DFT results

compound	system	theory	remark	reaction energy per molecule (from the uncoated surface and the gas, negative if favourable) [eV]
adsorbate-free AlN(10-10)	ordered monolayer of the carboxylic acid C19H38O2 (R-COOH → RCOO* + H*, R = octadecyl, H* on a surface anion), 4.32 molecules/nm², 2 per cell	r2SCAN+rVV10 on rev-vdW-DF2 geometries	not checked against measurements	-5.61